Calculated properties

When an ordered monolayer of the thiol C6H5F9S (R-SH → RS* + H*, R = 1H,1H,2H,2H-perfluorohexyl, H* on a surface anion) on clean AlN(10-10) (coverage 2.16 molecules nm⁻², 1 per surface cell) is calculated with BEEF-vdW on rev-vdW-DF2 geometries (remark: this kind of calculation missed its lab check; such changes were mostly too negative), the ΔΦ (vacuum level shift, no band bending) is -0.13 eV.

We ran optB88-vdW on rev-vdW-DF2 geometries on an ordered monolayer of the alkyne C6H10 (R-C≡CH → RCC* + ½ H2, R = butyl) on pristine Pt(111) (coverage 5 molecules nm⁻², 1 per surface cell) (remark: this kind of calculation missed its lab check; such changes were mostly too negative; noisy by about 0.05 eV) and found that its work function change upon coating is -2.25 eV.

We ran BEEF-vdW on rev-vdW-DF2 geometries on an ordered monolayer of the amine C6H7N (R-NH2 → RNH2*, R = phenyl) on hexagonal La2O3, clean (0001) surface (coverage 4.99 molecules nm⁻², 2 per surface cell) (remark: this kind of calculation missed its lab check; such changes were mostly too negative) and found that its ΔΦ (vacuum level shift, no band bending) is -0.36 eV.

When an ordered monolayer of the phosphonic acid C11H25O3P (R-PO(OH)2 → RPO3H* + ½ H2, R = undecyl) on bare Ni(111) (4.81 molecules per nm², 1 per cell) is calculated with rev-vdW-DF2 (remark: this kind of calculation missed its lab check; such changes were mostly too negative), the work function change upon coating is -1.32 eV.

When an ordered monolayer of the carboxylic acid C12H22O2 (R-COOH → RCOO* + ½ H2, R = undec-10-enyl) on clean TiN(100) (coverage 3.2 molecules nm⁻², 2 per surface cell) is calculated with r2SCAN+rVV10 on rev-vdW-DF2 geometries (remark: this kind of calculation missed its lab check; such changes were mostly too negative), the work function change upon coating is 0.39 eV.

We ran rev-vdW-DF2 on an ordered monolayer of the silanetriol C10H7F17O3Si (O-H* + R-Si(OH)3 → O-Si(OH)2R* + H2O, R = 1H,1H,2H,2H-perfluorodecyl) on hydroxylated (001) surface of monoclinic HfO2, with 7.6 bridging OH per square nanometre (coverage 3.79 molecules nm⁻², 1 per surface cell) (remark: this kind of calculation missed its lab check; such changes were mostly too negative; the silanes aren't cross-linked) and found that its ΔΦ (vacuum level shift, no band bending) is 1.22 eV.

We ran BEEF-vdW on rev-vdW-DF2 geometries on an ordered monolayer of the carboxylic acid C13H26O2 (R-COOH → RCOO* + ½ H2, R = dodecyl) on bare ZrN(100) (3.18 molecules per nm², 1 per cell) (remark: this kind of calculation missed its lab check; such changes were mostly too negative) and found that its work function change upon coating is 0.15 eV.

We ran rev-vdW-DF2 on an ordered monolayer of the carboxylic acid C12H22O2 (R-COOH → RCOO* + ½ H2, R = undec-10-enyl) on clean RuAl(110) (coverage 5.32 molecules nm⁻², 2 per surface cell) (remark: this kind of calculation missed its lab check; r2SCAN+rVV10's magnetism here may be an artefact; such changes were mostly too negative) and found that its work function change upon coating is -1.20 eV.

When an ordered monolayer of the carboxylic acid C9H18O2 (R-COOH → RCOO* + ½ H2, R = octyl) on pristine Nb(110) (coverage 4.34 molecules nm⁻², 1 per surface cell) is calculated with optB88-vdW on rev-vdW-DF2 geometries (remark: this kind of calculation missed its lab check; such changes were mostly too negative; noisy by about 0.05 eV; a carboxylate has bent over, and binds through its carbon too), the work function change upon coating is -1.16 eV.

We ran r2SCAN+rVV10 on rev-vdW-DF2 geometries on an ordered monolayer of the carboxylic acid C7HF5O2 (R-COOH → RCOO* + ½ H2, R = pentafluorophenyl) on clean NiAl(110) (coverage 2.89 molecules nm⁻², 1 per surface cell) (remark: this kind of calculation missed its lab check; such changes were mostly too negative) and found that its work function change upon coating is -0.50 eV.

We ran r2SCAN+rVV10 on rev-vdW-DF2 geometries on an ordered monolayer of the carboxylic acid C7HF5O2 (R-COOH → RCOO* + ½ H2, R = pentafluorophenyl) on pristine Co(0001) (coverage 3.81 molecules nm⁻², 2 per surface cell) (remark: this kind of calculation missed its lab check; such changes were mostly too negative) and found that its work function change upon coating is 0.07 eV.

When an ordered monolayer of the phosphonic acid C6H2F5O3P (R-PO(OH)2 → RPO3H* + ½ H2, R = pentafluorophenyl) on bare Au(111) (3.43 molecules per nm², 2 per cell) is calculated with BEEF-vdW on rev-vdW-DF2 geometries (remark: this kind of calculation missed its lab check; such changes were mostly too negative; without the herringbone reconstruction), the work function change upon coating is 0.92 eV.

When an ordered monolayer of the amine C10H6F17N (R-NH2 → RNH2*, R = 1H,1H,2H,2H-perfluorodecyl) on pristine α-Al2O3(1-102) (coverage 3.08 molecules nm⁻², 3 per surface cell) is calculated with rev-vdW-DF2 (remark: this kind of calculation missed its lab check; such changes were mostly too negative), the ΔΦ (vacuum level shift, no band bending) is -1.04 eV.

We ran r2SCAN+rVV10 on rev-vdW-DF2 geometries on an ordered monolayer of the carboxylic acid C9H18O2 (R-COOH → RCOO* + ½ H2, R = octyl) on bare Ti(0001) (4.49 molecules per nm², 1 per cell) (remark: this kind of calculation missed its lab check; r2SCAN+rVV10's magnetism here may be an artefact; such changes were mostly too negative; a carboxylate has bent over, and binds through its carbon too; without spin, though the layer may be magnetic) and found that its work function change upon coating is -1.70 eV.

We ran rev-vdW-DF2 on an ordered monolayer of the carboxylic acid C7H5F9O2 (R-COOH → RCOO* + ½ H2, R = 1H,1H,2H,2H-perfluorohexyl) on pristine Ir(111) (coverage 3.14 molecules nm⁻², 2 per surface cell) (remark: this kind of calculation missed its lab check; such changes were mostly too negative) and found that its work function change upon coating is 0.05 eV.

We ran rev-vdW-DF2 on an ordered monolayer of the amine C4H11N (R-NH2 → RNH2*, R = butyl) on clean MgO(100) (coverage 3.79 molecules nm⁻², 1 per surface cell) (remark: this kind of calculation missed its lab check; such changes were mostly too negative) and found that its ΔΦ (vacuum level shift, no band bending) is -1.57 eV.

We ran BEEF-vdW on rev-vdW-DF2 geometries on an ordered monolayer of the aminosilane C10H12F5NSi (O-H* + R-SiMe2(NMe2) → O-SiMe2R* + HNMe2, R = pentafluorophenyl) on α-quartz SiO2(0001) with 9.7 geminal silanols per nm² (1.95 molecules per nm², 2 per cell) (remark: this kind of calculation missed its lab check; such changes were mostly too negative) and found that its ΔΦ (vacuum level shift, no band bending) is -0.14 eV.

When an ordered monolayer of the amine C18H39N (R-NH2 → RNH2*, R = octadecyl) on adsorbate-free β-phase Mo2N(001) (coverage 5.54 molecules nm⁻², 1 per surface cell) is calculated with rev-vdW-DF2 (remark: this kind of calculation missed its lab check; r2SCAN+rVV10's magnetism here may be an artefact; such changes were mostly too negative; its size may be too small, as electrons can leak through the layer), the work function change upon coating is -2.52 eV.

When an ordered monolayer of the carboxylic acid C7HF5O2 (R-COOH → RCOO* + ½ H2, R = pentafluorophenyl) on bare Ru(0001) (3.17 molecules per nm², 2 per cell) is calculated with rev-vdW-DF2 (remark: this kind of calculation missed its lab check; such changes were mostly too negative), the work function change upon coating is -0.06 eV.

When an ordered monolayer of the alkyne C20H38 (R-C≡CH → RCC* + ½ H2, R = octadecyl) on pristine Rh(111) (coverage 4.02 molecules nm⁻², 1 per surface cell) is calculated with optB88-vdW on rev-vdW-DF2 geometries (remark: this kind of calculation missed its lab check; such changes were mostly too negative; noisy by about 0.05 eV), the work function change upon coating is -1.46 eV.

When an ordered monolayer of the amine C18H39N (R-NH2 → RNH2*, R = octadecyl) on bare β-Ga2O3(010) (1.46 molecules per nm², 1 per cell) is calculated with optB88-vdW on rev-vdW-DF2 geometries (remark: this kind of calculation missed its lab check; such changes were mostly too negative), the ΔΦ (vacuum level shift, no band bending) is -1.03 eV.

We ran rev-vdW-DF2 on an ordered monolayer of the phosphonic acid C10H6F17O3P (R-PO(OH)2 → RPO3H* + ½ H2, R = 1H,1H,2H,2H-perfluorodecyl) on bare θ-TaN(0001), ending in Ta (coverage 3.84 molecules nm⁻², 2 per surface cell) (remark: this kind of calculation missed its lab check; such changes were mostly too negative; a head's P has sunk onto the metal, so it's no plain phosphonate; a packing that reacted further is lower, so the layer may not last; a proton has passed between the heads, so the equation gives their average form) and found that its work function change upon coating is -0.21 eV.

When an ordered monolayer of the silanetriol C12H28O3Si (O-H* + R-Si(OH)3 → O-Si(OH)2R* + H2O, R = dodecyl) on hydroxylated wurtzite ZnO(0001), with 5.6 bridging OH per nm² (3.7 molecules per nm², 2 per cell) is calculated with optB88-vdW on rev-vdW-DF2 geometries (remark: this kind of calculation missed its lab check; the polar slab has an unscreened field; such changes were mostly too negative; the silanes aren't cross-linked; protons moved, so the layer isn't quite the equation's product; includes a rearrangement of the surface), the ΔΦ (vacuum level shift, no band bending) is 1.70 eV.

When an ordered monolayer of the phosphonic acid C4H11O3P (R-PO(OH)2 → RPO3H* + ½ H2, R = butyl) on bare Ta(110) (3.72 molecules per nm², 2 per cell) is calculated with r2SCAN+rVV10 on rev-vdW-DF2 geometries (remark: this kind of calculation missed its lab check; such changes were mostly too negative), the work function change upon coating is -2.94 eV.